DFT results

formula	symmetry	system	theory	result
tetragonal HfMnPd6	P4/mmm	-	DFT (PBEsol)	second-order elastic constant C44 111.7 GPa; ν_VRH 0.320; polycrystalline longitudinal sound velocity 4.915 km/s; transverse sound velocity vt of the polycrystalline aggregate 2.528 km/s; Debye temperature from elastic wave velocities 342.3 K
monoclinic Ni3AuSn2Sb	Cm	-	MACE-MPA-0 (machine-learned potential)	Hill shear modulus 36.05 GPa; Young's modulus (Voigt–Reuss–Hill average) 96.02 GPa; ν_VRH 0.332; polycrystalline longitudinal sound velocity 3.828 km/s; transverse sound velocity vt of the polycrystalline aggregate 1.921 km/s; Debye temperature from elastic wave velocities 245.8 K
orthorhombic Ti5C4N	Immm	-	DFT (r2SCAN)	ΔEf -1.26 eV/atom
tetragonal P2O2Te	I4/mmm	-	DFT (r2SCAN)	volume 14.3 Å³ per atom
tetragonal Zr8C4O	P-4m2	(001)-plane biaxial strain: +1%	DFT (PBEsol)	near-Fermi-level density of states (DOS, window half-width ≈ 0.4 eV) 0.557 states/eV per atom; energy relative to the unstrained structure 3.617 meV per atom; average in-plane normal stress (+ tensile, − compressive) 3.874 GPa
orthorhombic IrPTe	Pmn21	-	MACE-MPA-0 (machine-learned potential)	bulk modulus 142 GPa
tetragonal Fe2Ni3Cu	P4/mmm	(110)-plane biaxial strain: -0.75%	EAM (force field)	volume 11.3 Å³ per atom
BaSrZn2Sn2	P-3m1	-	MACE-MPA-0 (machine-learned potential)	bulk modulus 33 GPa
orthorhombic TaRh5	Cmmm	(010)-plane biaxial strain: -0.5%	PET-OMat-S (machine-learned potential)	energy relative to the unstrained structure 0.759 meV per atom; average in-plane normal stress (+ tensile, − compressive) -1.734 GPa
orthorhombic In4BPAs4	Imm2	-	DFT (r2SCAN)	volume 24.6 Å³ per atom
hexagonal Mn4HgGaC2	P-6m2	-	DFT (PBEsol)	near-Fermi-level density of states (DOS, window half-width ≈ 0.2 eV) 0.533 states/eV per atom; spin polarization P close to the Fermi level -19.10 %; highest spin moment of any atom 2.170 μ_B
Mn5Fe2Co3	P4/mmm	-2% biaxial strain in the (100) plane	DFT (PBEsol)	computed E_gap 0.00 eV